Calculations on an In atom (with a share of the trapped electrons; neighbours O at 2.10, 2.13, 2.17 and 2.24 Å; nearest metal In at 2.99 Å; 2.02 Å from the defect) at an O vacancy (charge 0; the missing O was bonded to 3 In; nearest metals In at 1.7 Å, In at 2.0 Å, In at 2.2 Å, In at 3.2 Å and In at 3.3 Å) in amorphous ternary oxide containing indium and gallium in a mole ratio of 2 to 1 with r²SCAN ΔSCF (remark: not checked against measurements; a learned potential made the glass) yield a XPS chemical shift ΔEb of the In 3d level relative to its mean in the defect-free film of 0.03 eV.
With LAK ΔSCF on r²SCAN geometries, we obtain for an In atom (with a share of the trapped electrons; neighbours O at 2.18, 2.25, 2.25 and 2.26 Å; nearest metal In at 3.08 Å; 1.91 Å from the defect) at an O vacancy with one H 3.8 Å away (charge -1; as H on metal; the missing O was bonded to 3 In; the metals nearest to the vacant site are In at 1.8 Å, In at 1.9 Å, In at 2.2 Å, In at 3.5 Å and In at 3.5 Å) in am-In2O3 (remark: not checked against measurements; a learned potential made the glass; it may ionize in a larger cell; metals trap two of the electrons, and in HSE06 such forms are almost never as stable as charge +1; without the cell's charged background, about 0.2 eV higher per unit of positive charge) a XPS chemical shift ΔEb of the In 3d level relative to its mean in the defect-free film of -0.49 eV.
With HSE06 ΔSCF on r²SCAN geometries, we obtain for an In atom (neighbours O at 2.10, 2.16, 2.19 and 2.20 Å; H at 1.80 Å; nearest metal Zn at 3.10 Å; 1.8 Å from the defect) at an O vacancy with one H 3.7 Å away (charge +1; as H on metal; the missing O was bonded to 3 In and 2 Zn; the metals nearest to the vacant site are Zn at 2.2 Å, In at 2.2 Å, In at 2.3 Å, In at 2.5 Å and Zn at 2.5 Å) in amorphous 2:1:3 indium-gallium-zinc oxide (remark: not checked against measurements; a learned potential made the glass; without the cell's charged background, about 0.2 eV higher per unit of positive charge) a XPS chemical shift ΔEb of the In 3d level relative to its mean in the defect-free film of -0.01 eV.
With r²SCAN ΔSCF, we obtain for an In atom (neighbours O at 2.09, 2.10, 2.14, 2.16 and 2.18 Å; nearest metal Zn at 2.96 Å; 2.33 Å from the defect) at an O vacancy (charge +2; the missing O was bonded to 3 In; nearest metals In at 2.3 Å, In at 2.4 Å, In at 2.5 Å, Zn at 3.2 Å and In at 3.4 Å) in amorphous 2:1:2 indium-gallium-zinc oxide (remark: not checked against measurements; a learned potential made the glass; includes a lasting rearrangement of the glass; without the cell's charged background, about 0.2 eV higher per unit of positive charge) a XPS chemical shift ΔEb of the In 3d level relative to its mean in the defect-free film of 0.32 eV.
Calculations on the nearest metal to an H on metal at interstitial H (charge -1) in amorphous In-Zn oxide (In:Zn = 5:1) with HSE06 ΔSCF on r²SCAN geometries (remark: not checked against measurements; a learned potential made the glass; without the cell's charged background, about 0.2 eV higher per unit of positive charge; some sites aren't minima in HSE06; some sites include a lasting rearrangement of the glass; most sites probably have a lower form) yield an In 3d ⟨ΔEb⟩ over 25 In sites (zero at the mean In binding energy of the film without defects) of -0.11 eV, a lowest In 3d chemical shift from the mean indium binding energy in the defect-free film (25 sites where the atom is indium) of -0.80 eV, an In 3d core-level binding energy shift relative to the In average in the defect-free film (maximum over 25 sites where the atom is In) of 0.32 eV, an average In 3d BE shift for the 6 sites with 4 O and 1 H nearest neighbors (vs. the In mean in the defect-free film) of -0.12 eV and an average In 3d BE shift for the 18 sites with 5 O and 1 H nearest neighbors (vs. the In mean in the defect-free film) of -0.11 eV.
Calculations on an In atom (neighbours O at 2.10, 2.13, 2.14 and 2.15 Å; H at 1.85 Å; nearest metal In at 3.15 Å; 1.85 Å from the defect) at an O vacancy with one H 2.5 Å away (charge -1; as H on metal; the missing O was bonded to 4 In; the metals nearest to the vacant site are In at 1.9 Å, In at 2.0 Å, In at 2.0 Å, In at 2.4 Å and In at 3.7 Å) in amorphous 4:1:1 indium-gallium-zinc oxide with r²SCAN ΔSCF (remark: not checked against measurements; a learned potential made the glass; the structure isn't a minimum in HSE06; it may ionize in a larger cell; metals trap two of the electrons, and in HSE06 such forms are almost never as stable as charge +1; includes a lasting rearrangement of the glass; without the cell's charged background, about 0.2 eV higher per unit of positive charge) yield a XPS chemical shift ΔEb of the In 3d level relative to its mean in the defect-free film of -0.02 eV.
Calculations on an In atom (with a share of the trapped electrons; neighbours O at 2.10, 2.14, 2.26, 2.29 and 2.61 Å; nearest metal Zn at 2.87 Å; 1.84 Å from the defect) at an O vacancy with one H 2.3 Å away (charge -1; as H on metal; the missing O was bonded to 2 In and 2 Zn; the metals nearest to the vacant site are Zn at 1.6 Å, In at 1.8 Å, Zn at 1.9 Å, In at 2.3 Å and Ga at 3.4 Å) in InGaZnO4 (amorphous, quench rate = 270 K/ps) with HSE06 ΔSCF on r²SCAN geometries (remark: not checked against measurements; a learned potential made the glass; it may ionize in a larger cell; metals trap two of the electrons, and in HSE06 such forms are almost never as stable as charge +1; without the cell's charged background, about 0.2 eV higher per unit of positive charge) yield a XPS chemical shift ΔEb of the In 3d level relative to its mean in the defect-free film of -0.77 eV.
Calculations on an In atom (neighbours O at 2.08, 2.09, 2.17, 2.26, 2.28 and 2.28 Å; nearest metal Zn at 3.01 Å; 2.67 Å from the defect) at interstitial H (charge +1; as a hydroxyl; nearest metals Zn at 2.4 Å, Zn at 2.5 Å, In at 2.6 Å, In at 2.7 Å and In at 2.7 Å) in amorphous ternary oxide containing indium and zinc in a mole ratio of 1 to 3 with LAK ΔSCF on r²SCAN geometries (remark: not checked against measurements; a learned potential made the glass; without the cell's charged background, about 0.2 eV higher per unit of positive charge) yield a XPS chemical shift ΔEb of the In 3d level relative to its mean in the defect-free film of -0.23 eV.
Calculations on an In atom (bonded to 4 O at 2.02 to 2.08 Å; 2.1 Å from the defect's centre; 3.7 Å into the amorphous In2O3 from the interface) at an O vacancy with added 2 H (charge +4; 5.2 Å into the amorphous In2O3 from the interface) in a stack of HfO2 on In2O3 (both amorphous) with HSE06 ΔSCF (remark: atoms' shifts narrowly missed their lab check; one small model of the interface; includes a wider rearrangement of the stack; an unsure alignment; the passivant doesn't stay bonded at the defect) yield an In 3d chemical shift relative to the same atom in the absence of the defect of 0.35 eV.